Simulation summary

YAgO$_{2}$ (space group C2/m, #12) by r2SCAN => static dielectric constant 9.9
Pb2MgSSe2 (space group Imm2), +0.75% uniaxial strain along [100] by r2SCAN => longest distance from S to its first shell of neighbours 3.104 Å, mean transverse strain -0.210 %
CdHg$_{3}$Se$_{3}$Te (space group R3m, #160) by Stillinger-Weber (force field) => shear modulus (Hill average) 19.70 GPa, Young's modulus (Hill average) 52.17 GPa, elastic constant C11 77.88 GPa, elastic constant C12 36.12 GPa, elastic constant C13 33.80 GPa, elastic constant C33 81.30 GPa
BaScGeF (space group P4/nmm, #129), +1% isotropic strain within the (110) plane by PBEsol => volume 24.8 Å³ per atom
InGa$_{2}$AlN$_{2}$P$_{2}$ (space group Pm, #6) by RPA@r2SCAN => formation energy -0.37 eV per atom
Mo$_{2}$Pb$_{3}$Sb (space group Fmm2, #42) by AM05 => density of states within about 0.2 eV of the Fermi level 0.659 states/eV per atom
CoIr3Sb4Te4 (space group R3), +2.4% biaxial strain in the (0001) plane by SCAN+rVV10 => energy relative to the unstrained cell 18.80 meV/atom, mean in-plane stress, positive in tension 5.657 GPa
ordered Ba$_{0.5}$Ca$_{0.5}$Au (space group P4/mmm, #123) by HSE06 (remark: doubtful) => mean Fermi velocity 5.794 10⁵ m/s
LaBiRuAlO$_{6}$ (space group R3, #146) by r2SCAN => lattice constant a 5.589 Å, lattice constant c 12.97 Å, density 8.122 g/cm³, mean distance to the nearest neighbour 2.018 Å, shortest distance from Bi to its first shell of neighbours 2.351 Å, longest distance from Bi to its first shell of neighbours 2.423 Å
ScCsC2S6 (space group R-3) by PBEsol => lowest optical phonon at the zone centre (negative if imaginary) -44.50 cm⁻¹
NbAu$_{5}$ (space group Cmmm, #65) by MACE-MPA-0 (machine-learned potential) (remark: doubtful: it relaxed to a cell whose proportions differ from the given one's by over 8%) => formation energy 0.02 eV per atom
YPt$_{2}$In (space group Fm$\bar{3}$m, #225) by PBEsol (remark: without LO-TO splitting) => highest zone-center phonon 181 cm⁻¹
SrCa$_{2}$Te$_{3}$ (space group P$\bar{3}$m1, #164) by r2SCAN => hole mass (harmonic mean over directions) 0.361 m_e
Ba$_{4}$AsSe$_{2}$F (space group P2/m, #10) by PET-MAD-S 1.6+D3(BJ) (machine-learned potential) => lowest optical phonon at the zone centre (negative if imaginary) -74.01 cm⁻¹
CaAg$_{2}$Se$_{2}$ (space group P$\bar{3}$m1, #164) by vdW-DF2 => formation energy -0.90 eV per atom
Pb$_{2}$SnSe$_{2}$Te (space group P3m1, #156) by r2SCAN => lowest optical phonon at the zone centre (negative if imaginary) 25.82 cm⁻¹
Al3GaP2AsSb (space group Pmm2) by PBEsol => volume 23.0 Å³ per atom
Ag2CuGaF6 (space group C2/m) by r2SCAN (remark: without LO-TO splitting) => highest zone-center phonon 577 cm⁻¹
Sc$_{2}$ZrPdPt$_{2}$ (space group C2/c, #15), (001) biaxial strain, ε$_{∥}$ = +2%, ε$_{⊥}$ = 0 by r2SCAN => density of states within about 0.4 eV of the Fermi level 0.500 states/eV per atom, energy relative to the unstrained cell 14.38 meV/atom, mean in-plane stress, positive in tension 5.836 GPa
ScZr$_{2}$MgN (space group P4/mmm, #123) by LDA => volume 17.5 Å³ per atom
chalcopyrite copper aluminum ditelluride, -0.8% isotropic strain within the (001) plane by HSE06 => strain normal to the (001) plane 0.906 %
TiSi2C3 (space group P3m1) by MS0 (remark: doubtful) => electron effective mass 0.82 electron masses
Sr$_{3}$AsFBr$_{2}$ (space group P4/mmm, #123) by HSE06 => elastic constant C13 9.02 GPa, elastic constant C33 71.71 GPa, elastic constant C44 14.90 GPa, Poisson's ratio (Hill average) 0.231, longitudinal speed of sound in a polycrystal 4.040 km/s, transverse speed of sound in a polycrystal 2.390 km/s
Cd$_{2}$HgBe$_{2}$S$_{5}$ (space group R3m, #160) by PBEsol => electron effective mass 0.17 electron masses